Simulation summary

We ran r²SCAN on SrLa(BO3)2 (C2/c) and found that its net magnetic moment is 0.0 μB per atom.
When Hf3V8Al (R3m, no. 160) is calculated with r²SCAN, the net magnetic moment is 0.1 μB per atom.
When HfTiMoO6 (P42nm) is calculated with r²SCAN+U, the net magnetic moment is 0.0 μB per atom.
We ran r²SCAN on Sc6Co2Sb (Immm, no. 71) and found that its net magnetic moment is 0.0 μB per atom.
We ran r²SCAN on NaMnSb (P4/nmm, no. 129) and found that its net magnetic moment is 0.0 μB per atom.
When orthorhombic Ba2EuCu3O7 is calculated with r²SCAN, the net magnetic moment is 0.0 μB per atom.
When RbCeMnO4 (Imma, no. 74) is calculated with r²SCAN+U, the net magnetic moment is 0.6 μB per atom.
When La5Au2C2 (Pbam, no. 55) is calculated with r²SCAN, the net magnetic moment is 0.1 μB per atom.
When TiFe2B2 (I4/mmm, no. 139) is calculated with r²SCAN, the net magnetic moment is 0.8 μB per atom.
When Ba2PaPuO6 (P2_1/c, no. 14) is calculated with r²SCAN+U, the net magnetic moment is 0.0 μB per atom.
When VPd6Ag5 (Cmmm, no. 65) is calculated with r²SCAN, the net magnetic moment is 0.0 μB per atom.
We ran r²SCAN on MgRhF6 (R-3) and found that its net magnetic moment is 0.1 μB per atom.